First-principles data

Calculations on Ta(NH2)Br3(ads) → Ta(NH)Br3(ads) + H(ads) on ε-TaN(10-11) (N termination) with RPBE//rev-vdW-DF2 (remark: this method puts whole depositions too far uphill) yield a reaction energy at infinite separation of the adsorbed species of -0.89 eV.